Calculated properties

formula & case & method & remark & result \\
\hline
layered hexagonal (held flat) AlN with Mg on 25% of the cation sites and Hf on 25% of the cation sites, with the dopants filling whole columns along c & Al24Mg12Hf12N48 cell at its equilibrium lattice parameters & PBEsol & the same calculation in HSE06 missed its lab check & calculated bandgap (counting any defect levels) 1.83 eV \\
a-InGaZnO4 at a low density of 5.53 g/cm³ & O atom (neighbours Ga at 1.96 Å (which has 4 O), In at 2.21 Å (5 O), In at 2.21 Å (5 O), In at 2.23 Å (6 O)), non-defective cell, melt-quench realization 8, spectrum broadened by 1 eV, photon energies calibrated using the experimental ZnO peak & r2SCAN with half a core hole & such values missed their lab check; a learned potential made the glass & photon energy at which the O K-edge absorption cross section first reaches 0.25 Mb 531.79 eV; centre of gravity of the oxygen K-edge X-ray absorption spectrum over 528–548 eV 538.57 eV; oxygen K-edge absorption peak energy (1st of 4 peaks) 533.8 eV; energy of the 2nd of 4 peaks in the O K-edge XANES 537.5 eV; hν at O K-edge XAS peak 3 of 4 538.9 eV; O K-edge XAS peak position (4th of 4 peaks) 546.2 eV \\
intermediate in the aqueous oxidation of the Si-H bond of Si(SiH3)2F-H (a cluster model of silicon) by H2O2 with NH3 & 3 further explicit waters, etchant at 1 mol/L, its parts already together, multistep oxidation; at this point: adduct & ωB97M-V/SMD//B3LYP-D4 & - & bond order (Wiberg) of the Si–H linkage to the departing fragment 0.90; net atomic charge of the silicon centre from intrinsic atomic orbitals 0.77 e; IAO charge on the leaving H -0.18 e; bond order (Wiberg) of the new Si–O linkage 0.43 \\
amorphous Ga-Zn oxide (Ga:Zn = 2:1) & O atom (bonded to 2 Ga and 1 Zn; to 3 Ga and 1 Zn without the defect; 2.61 Å from the defect) at an O vacancy holding one H (charge +1; as H on metal; the missing O was bonded to 2 Ga and 1 Zn; nearest metals Ga at 1.7 Å, Zn at 2.0 Å, Ga at 2.5 Å, Zn at 2.9 Å and Ga at 3.1 Å) & LAK on r2SCAN geometries & such values missed their lab check; a learned potential made the glass; includes a lasting rearrangement of the glass & C_Q (e²qQ/h) of ¹⁷O 5.26 MHz \\